Within DFT-PBEsol, the step along [1-10] on the (110) surface of MoSi2 (C11b structure, unreconstructed, one layer high, from the vicinal (3 3 -2) surface with terraces 11.7 Å wide, second lowest-energy edge termination in PBEsol at midway chemical potentials, whose least coordinated atom is Si with 5 neighbours, stoichiometric, mean over the Mo atoms with 8 neighbours within 3.13 Å) is found to have an outward relaxation perpendicular to the vicinal surface relative to the bulk-terminated position of -0.10 Å, an average relative bond-length change Δd/d_bulk of -1.1 % and a centroid of the occupied d-projected DOS with respect to EF of -2.37 eV.

gaseous ZnMe(CF3) (name: methyl(trifluoromethyl)zinc) was studied in G0W0@ωB97X-D3(BJ)//ωB97X-D3(BJ), where its EB of occupied level 1 (numbered from the HOMO, degenerate levels grouped) equals 10.6 eV.

Substitutional Ge on the Si site adjacent to substitutional C on the Si site (Ge_{Si}–C_{Si}) in alpha-quartz silica (P3₂21) (net spin moment: 1 μB for charge -1, 0 μB for charge -2) was studied in HISS + one-dimensional multiphonon theory with HSE06 coupling (remark: one charge is never the lowest (negative U); the same atoms are lower as another defect; the repulsion is overstated; such values missed their lab check badly, and real capture can be far faster), where its electron trapping cross-section at 300 K, direct multiphonon mechanism, trap charge -1 before capture equals 1.1e-18 cm².

one N atom on free-standing monolayer 1H-MoS2 with two S vacancies, one in each face and as close as they can be (where it lands) was studied in HSE06-D3(BJ) on r2SCAN+rVV10 geometries, where its total m_spin equals 1 μB, its largest antiparallel atomic moment, magnitude in the PAW sphere equals 0.13 μB, its largest local magnetic moment (magnitude, within the PAW sphere) equals 0.54 μB and its calculated E_LUMO − E_HOMO at Γ (79 sheet atoms per periodic cell) equals 0.97 eV.

the gas-phase dissociation Ge(NHMe)(NEtMe) → Ge(NHMe) + NEtMe was studied in CCSD(T)//ωB97X-D3(BJ) (remark: not checked against measurements), where its ΔE_diss(0 K) equals 3.12 eV.

Within RPBE, gallium at the coincidence-lattice interface between Mo(110) and bcc Ta(110) (one solute per 0.63 nm² of interface, lattice-matched at 9:8 surface cells with a 19.5° twist, mismatch strain of 1.1% and 1.1% taken up by Ta) (remark: the same calculation in r2SCAN missed its lab check; an idealized interface, with no sites tried inside the Ta; an atom of the conductor has entered the other material) is found to have a Rice-Wang change in cleavage work per impurity atom (negative when embrittling), impurity left on the Ta side of the cleaved interface of -1.08 eV.

Within rev-vdW-DF2, CH₃CH₂OH* → CH₃CHOH* + H*, Ir(111), 2.5 Me-amd nm⁻² precoverage (1.61 nm² cell, Me-amd: N,N'-dimethylacetamidinate) is found to have a breaking C-H bond distance at the TS of 1.53 Å, an imaginary frequency of the transition state (magnitude, rigid slab) of 778 cm⁻¹, a transition-state net Bader charge of the adsorbate of -0.02 e and a ZPE(TS) − ZPE(reactant state) of -0.16 eV.

Ca on Ga's site next to a vacancy of Ga in beta-Ga2O3 (C2/m) (on the Ga site with 4 O neighbours at a mean 1.84 Å and the Ga site with 6 O neighbours at a mean 2.00 Å, net spin 0 μB at charge -2 and 1 μB at charge -3, in a metastable form at charge -2) was studied in DFT-HSE06 (remark: one charge is never the lowest (negative U); may be a broken-symmetry spin state; the pair isn't bound at some charges; an unsure charge correction; the carrier changes its orbital on the way; the host also self-traps holes; such barriers missed their lab check, and real ones can be far lower), where its Eb (Marcus), hole capture, q = -3 equals 0.04 eV.

a shorted capacitor of polar (Pca21) Hf0.5Zr0.5O2 (001) between W(110) electrodes (8 cation planes thick, ordered alloy, bcc W strained to fit the film, abrupt single-domain model, polarization counted from cubic fluorite, with La in place of all the outermost cations and 1/2 O removed for each outermost cation at its top interface, polarized toward the top interface) was studied in RPBE on r2SCAN+rVV10 geometries (remark: not checked against measurements), where its E⊥ in the film (normal to the film plane, negative if opposing P) equals 0.6 MV/cm.

An ordered monolayer of the carboxylic acid C7HF5O2 (R-COOH → RCOO* + ½ H2, R = pentafluorophenyl) on clean Ni(111) single-crystal surface was studied in r2SCAN+rVV10 on rev-vdW-DF2 geometries (remark: not checked against measurements; a small difference, which magnifies errors), where its reaction energy ΔEr per molecule inserted into the monolayer (from 2.75 to 3.21 molecules/nm², negative if downhill) equals -2.9 eV and its reaction energy ΔEr per molecule inserted into the monolayer (from 3.21 to 3.85 molecules/nm², negative if downhill) equals -2.1 eV.

The reaction H* + H* → H2(g) (recombinative desorption) at two top atoms that face each other across a trough (In-H and N-H) on otherwise clean (101̄0)-oriented InN surface (1.61 nm² simulation cell) was studied in r2SCAN+rVV10, where its R(H-H) in the transition-state geometry, new bond equals 0.83 Å, its d(In–H) at the TS (bond cleaved) equals 2.22 Å, its d(N–H) at the TS (bond cleaved) equals 1.73 Å and its lower bound on the imaginary mode frequency at the first-order saddle point equals 286 cm⁻¹.

oxidation of Si(SiH₃)F₂-H at its Si-H bond by H₂O₂ with added HCl in aqueous solution (cluster model of Si) (3 more explicit waters, c(etchant) = 1 mol/L, etchant preassembled, oxidation in multiple steps) was studied in ωB97M-V/SMD//B3LYP-D4 (remark: this method missed its lab check), where its gas-phase electronic contribution to ΔG‡ at 25 °C equals 95.0 kJ/mol, its contribution of implicit solvation to the free energy of activation at 25 °C equals -43.1 kJ/mol, its ΔZPE‡ at 25 °C equals -0.2 kJ/mol, its thermal enthalpy part of the Gibbs energy barrier at 25 °C equals 0.5 kJ/mol and its ΔG‡ − ΔH‡ at 25 °C (entropic term, −TΔS‡) equals 50.2 kJ/mol.

Within transition-state theory with Eckart tunneling on PW6B95-D3(BJ)//ωB97X-D3(BJ), the gas-phase protolysis SiH3N(CH3)2 + HN(CH3)2 → SiH2(N(CH3)2)2 + H2 (remark: the same calculation in ωB97M-V missed its lab check on rates) is found to have a common logarithm of the high-pressure limiting rate coefficient in cm³ molecule⁻¹ s⁻¹ at 100 °C of -31.7, a common logarithm of the high-pressure limiting rate coefficient in cm³ molecule⁻¹ s⁻¹ at 200 °C of -28.4, a common logarithm of the high-pressure limiting rate coefficient in cm³ molecule⁻¹ s⁻¹ at 300 °C of -26.1 and a common logarithm of the high-pressure limiting rate coefficient in cm³ molecule⁻¹ s⁻¹ at 400 °C of -24.5.

Substitutional Br on the O site (Br_{O}) in α-quartz germanium dioxide (best-case growth conditions for incorporation, μ_Br = -1.08 eV and μ_O = -2.64 eV with the elemental standard states as zero) was studied in r2SCAN with HSE06 band edges (remark: not converged with the cell's size; not checked against measurements), where its defect formation energy at the valence band maximum (q = +2) equals -2.38 eV, its defect formation energy at the valence band maximum (q = +1) equals -1.73 eV, its defect formation energy at the valence band maximum (q = -1) equals 7.58 eV and its defect formation enthalpy with the Fermi energy at midgap equals 1.01 eV.

The etch step (*Ge)2(*SiH)Ge• + SF4(g) → (*Ge)2(*SiH)GeF + SF3(g) (the dangling bond taking F from SF4) on hydrogen-passivated Si₀.₅Ge₀.₅(100)-2×1 surface with a single H bonded to every dimer atom (lateral cell size: 1.22 nm²) was studied in r2SCAN+rVV10 (remark: a structure isn't fully relaxed; its k-points omit Γ, so the gap may be too wide; one random arrangement of the alloy), where its calculated electronic band gap of the thin slab model at the end of the step, including surface states, with any evolved gas removed equals 1.65 eV.

the first intermediate in the aqueous cleavage of the Ge-O bond of Ge(OH)3-OSiH3 (a cluster model of SiGe's oxide) by water (6 further explicit waters, in pure water, associative path; at this point: adduct) was studied in ωB97M-V/SMD//B3LYP-D4, where its Wiberg bond order between the central Ge and the leaving O equals 0.63, its intrinsic atomic orbital (IAO) charge on the Ge center equals 1.73 e and its IAO charge on the leaving O equals -1.01 e.